With HSE06, we obtain for silicon incorporated on the tungsten sublattice (Si_{W}) in tungsten trioxide (WO3) in P2_1/c, #14 (remark: this charge state isn't settled) a nearest-neighbour distance dNN of Si (neighbour: O), charge +2 of 1.60 Å, a displacement of Si from the lattice site in charge state +2 of 0.84 Å, a nearest-neighbour distance dNN of Si (neighbour: O), charge -2 of 1.68 Å and a displacement of Si from the lattice site in charge state -2 of 0.03 Å.

With r2SCAN, we obtain for a silicon interstitial defect (Si_{i}) in wurtzite beryllium oxide in P6_3mc, #186 a nearest-neighbour distance dNN of Si (neighbour: O), charge +4 of 1.74 Å, a nearest-neighbour distance dNN of Si (neighbour: O), charge +2 of 1.69 Å, a nearest-neighbour distance dNN of Si (neighbour: O), charge 0 of 1.61 Å, a nearest-neighbour distance dNN of Si (neighbour: O), charge -1 of 1.66 Å, a nearest-neighbour distance dNN of Si (neighbour: O), charge -2 of 1.68 Å and a nearest-neighbour distance dNN of Si (neighbour: Be), charge -4 of 1.96 Å.

Calculations on silicon incorporated on the oxygen sublattice (Si_{O}) in hafnium oxide (HfO2) in P4_2/nmc, #137 with HSE06 (remark: this charge state isn't settled) yield a nearest-neighbour distance dNN of Si (neighbour: O), charge +6 of 1.71 Å, a displacement of Si from the lattice site in charge state +6 of 2.51 Å, a nearest-neighbour distance dNN of Si (neighbour: Hf), charge -2 of 2.43 Å and a displacement of Si from the lattice site in charge state -2 of 0.61 Å.

Calculations on silicon incorporated on the hafnium sublattice (Si_{Hf}) in HZO (HfZrO4) in P2_1, #4 (alloy with ordered site occupancies) with HSE06 (remark: this charge state isn't settled) yield a nearest-neighbour distance dNN of Si (neighbour: O), charge +4 of 1.69 Å, a displacement of Si from the lattice site in charge state +4 of 0.75 Å, a nearest-neighbour distance dNN of Si (neighbour: O), charge +2 of 1.67 Å, a displacement of Si from the lattice site in charge state +2 of 0.55 Å, a nearest-neighbour distance dNN of Si (neighbour: O), charge 0 of 1.76 Å and a displacement of Si from the lattice site in charge state 0 of 0.27 Å.

Calculations on a silicon interstitial defect (Si_{i}) in tetragonal lead titanate in P4mm, #99 with r2SCAN yield a nearest-neighbour distance dNN of Si (neighbour: O), charge +4 of 1.68 Å.

Calculations on silicon incorporated on the oxygen sublattice (Si_{O}) in ferroelectric lithium niobate with DD-RSH-CAM yield a nearest-neighbour distance dNN of Si (neighbour: O), charge +1 of 1.65 Å, a displacement of Si from the lattice site in charge state +1 of 1.53 Å, a nearest-neighbour distance dNN of Si (neighbour: O), charge -1 of 1.67 Å, a displacement of Si from the lattice site in charge state -1 of 0.78 Å, a nearest-neighbour distance dNN of Si (neighbour: O), charge -2 of 1.71 Å and a displacement of Si from the lattice site in charge state -2 of 1.00 Å.

With r2SCAN, we obtain for a silicon interstitial defect (Si_{i}) in zeta-niobium pentoxide a nearest-neighbour distance dNN of Si (neighbour: O), charge +4 of 1.73 Å and a nearest-neighbour distance dNN of Si (neighbour: O), charge +3 of 1.74 Å.

Calculations on silicon incorporated on the tin sublattice (Si_{Sn}) in α-tin monoxide with HSE06 yield a nearest-neighbour distance dNN of Si (neighbour: O), charge +2 of 1.68 Å, a displacement of Si from the lattice site in charge state +2 of 1.26 Å, a nearest-neighbour distance dNN of Si (neighbour: O), charge +1 of 1.77 Å, a displacement of Si from the lattice site in charge state +1 of 0.64 Å, a nearest-neighbour distance dNN of Si (neighbour: O), charge 0 of 1.74 Å and a displacement of Si from the lattice site in charge state 0 of 0.42 Å.

Calculations on silicon incorporated on the oxygen sublattice (Si_{O}) in rutile germanium dioxide with HSE06 yield a nearest-neighbour distance dNN of Si (neighbour: O), charge +4 of 1.73 Å, a displacement of Si from the lattice site in charge state +4 of 1.47 Å, a nearest-neighbour distance dNN of Si (neighbour: O), charge +2 of 1.75 Å, a displacement of Si from the lattice site in charge state +2 of 1.37 Å, a nearest-neighbour distance dNN of Si (neighbour: O), charge 0 of 1.83 Å and a displacement of Si from the lattice site in charge state 0 of 1.15 Å.

Calculations on silicon incorporated on the oxygen sublattice (Si_{O}) in t-zirconia with r2SCAN (remark: this charge state isn't settled) yield a nearest-neighbour distance dNN of Si (neighbour: O), charge +6 of 1.73 Å, a displacement of Si from the lattice site in charge state +6 of 2.49 Å, a nearest-neighbour distance dNN of Si (neighbour: O), charge +4 of 1.69 Å, a displacement of Si from the lattice site in charge state +4 of 1.82 Å, a nearest-neighbour distance dNN of Si (neighbour: Zr), charge -2 of 2.43 Å and a displacement of Si from the lattice site in charge state -2 of 0.56 Å.

With HSE06, we obtain for a silicon interstitial defect (Si_{i}) in dysprosium oxide (Dy2O3) in Ia-3, #206 a nearest-neighbour distance dNN of Si (neighbour: O), charge +4 of 1.63 Å, a nearest-neighbour distance dNN of Si (neighbour: O), charge +2 of 1.71 Å and a nearest-neighbour distance dNN of Si (neighbour: O), charge 0 of 1.73 Å.

Calculations on a silicon interstitial defect (Si_{i}) in LiNbO3-type lithium tantalate with r2SCAN yield a nearest-neighbour distance dNN of Si (neighbour: O), charge +2 of 1.65 Å.